Calculated properties

Calculations on the band of the P-H stretch of PH2 bonded to Si (2 modes per cell) at the reacting site after the step PH3(g) → PH2* + H* (at the two atoms of one dimer (bare Si and bare Ge)) on clean Si(001)-2×1 (2.4 nm² cell) with PBEsol (remark: not checked against measurements; the product may have lower forms) yield an infrared intensity (per cell, field normal to the surface) of 3.3 km/mol.

With r²SCAN+rVV10, we obtain for the band of the bend of OH bonded to Si (mixed with the motion of the slab's own bonds; Si-O stretch of OH bonded to Si; 2 modes per cell) at the reacting site before the step O-H* + InMe3 → O-InMe2* + CH4 on α-cristobalite SiO2(101) with 4.9 single silanols per nm² (1.6 nm² cell) (remark: not checked against measurements) an infrared intensity (per cell, field normal to the surface) of 2.3 km/mol.

Calculations on the band of the Si-O stretch of O bonded to two Hf and Si (mixed with the skeletal bend at Si bonded to three C and O; one mode per cell) at the reacting site after the step SiMe3(NMe2) → SiMe3* + NMe2* on m-HfO2(-111) surface without adsorbates (slab model with a cell area of 1.3 nm²) with rev-vdW-DF2 (remark: not checked against measurements; the product may have lower forms) yield an infrared intensity (per cell, field normal to the surface) of 120 km/mol.

With PBEsol, we obtain for the band of the O-H stretch of OH bonded to Al (5 modes per cell) on hydroxyl-covered α-Al2O3(1-102) with terminal OH at 4.1/nm² and bridge-bonded OH at 4.1/nm² (slab model with a cell area of 1.2 nm²) (remark: not checked against measurements) an infrared intensity (per cell, field normal to the surface) of 80 km/mol.

Calculations on the band of the rock of CH3 bonded to Si (mixed with the antisymmetric Si-C stretch of CH3 bonded to Si; the 4th highest in wavenumber of 4 such; one mode per cell) at the reacting site after the step N-H* + SiMe3(NMe2) → N-SiMe2(NMe2)* + CH4 on β-Si3N4(0001) (NH2: 6.0 nm⁻², NH: 6.0 nm⁻²) (slab model with a cell area of 1.5 nm²) with PBEsol (remark: not checked against measurements; the product may have lower forms; rough, from few k-points) yield an infrared intensity (per cell, summed over both in-plane directions) of 6.5 km/mol.